formula & symmetry & system & method & remark & result \\
\hline
Mn2PtPdNi2 & P4/mmm & - & hybrid DFT (HSE06) & - & calculated E_g 0.0 eV \\
K3SbO4 & P-43n & - & DFT (LDA) & - & calculated E_g 2.6 eV \\
Hf2Ni4ZnAl & P-3m1 & - & M06-SX & - & average DOS within approximately ±0.2 eV of the Fermi level 0.395 states/eV per atom \\
kyanite (Al2SiO5) & P-1 & - & hybrid DFT (HSE06) & - & maximum distance from Al to its first-shell neighbors 1.993 Å \\
Ni4Cu3 & I4/mmm & +0.75% biaxial strain parallel to (001) & EAM (force field) & - & E_strain 0.632 meV per atom; direction-averaged in-plane stress σ_ip (positive for tension) 1.140 GPa \\
Sc2Ni2Ge3 & Cmcm & - & PET-OMat-S (machine-learned potential) & - & lowest q = 0 optical phonon frequency ν_opt (minus sign if imaginary) 66.81 cm⁻¹ \\
La3Cd4 & Immm & - & DFT-PBEsol & - & calculated E_g 0.0 eV \\
Fe3Co3Ni & I4mm & -1.2% biaxial strain parallel to (110) & hybrid DFT (HSE06) & - & calculated E_g 0.0 eV \\
Sr2RhCdN & P4/mmm & - & SevenNet-l3i5 (machine-learned potential) & - & volume 24 Å3/atom \\
LaY3Si4 & Amm2 & ordered Amm2 structure with 50% unlike-atom pairs & DFT-PBEsol & - & volume 22 Å3/atom \\
SnTe3 & P4/nmm & started as P4/nmm & r²SCAN+rVV10 & - & volume 32 Å3/atom \\
Pd3Co2In2 & C2/m & - & DFT-PBEsol & doubtful: the average over energy may be far from the value at the Fermi level itself, and can even change the other way & average DOS within approximately ±0.2 eV of the Fermi level 0.875 states/eV per atom \\
Pb4CdTe5 & C2/m & at 3 GPa & hybrid DFT (HSE06) & - & calculated minimum direct band gap 1.292 eV \\
KAuCdTe2 & P2/c & - & DFT (r2SCAN) & - & volume 35 Å3/atom \\
CH3N3O2Se & P-1 & - & rVV10 & - & volume 12 Å3/atom \\
Fe3Au2 & P4/mmm & - & SCAN+rVV10 & - & net spin moment 1.8 μ_B/atom \\
CsVCl6 & F-43m & - & hybrid DFT (HSE06) & - & volume 35 Å3/atom \\
LaNd2SnO & P4/mmm & +1% biaxial strain parallel to (001) & LDA+U & doubtful & average DOS within approximately ±0.2 eV of the Fermi level 0.902 states/eV per atom \\
MgPd3Cu2 & P-3m1 & +1.5% biaxial strain parallel to (10-10) & DFT (LDA) & - & volume 13 Å3/atom \\
Ru3Co2Ag5 & R-3m & - & MACE-MPA-0 (machine-learned potential) & without LO-TO splitting & highest-frequency Γ mode without LO–TO splitting 220 cm⁻¹ \\
Ga2SeS & Cm & - & DFT (r2SCAN) & - & calculated minimum direct band gap 2.222 eV \\
TaO2 & I41/a & +1.5% shear strain between [110] and [001] & DFT (r2SCAN) & without LO-TO splitting & highest-frequency Γ mode without LO–TO splitting 791 cm⁻¹ \\
β-tin elemental silicon & I41/amd & - & DFT (LDA) & doubtful & k (589 nm) 5.474 \\
CrBi4Te7 & C2/m & - & DFT (r2SCAN) & - & volume 34 Å3/atom \\